Computed values

## KSbTe2 (space group R-3m)
r2SCAN+rVV10 results
atomic volume: 35 Å³/atom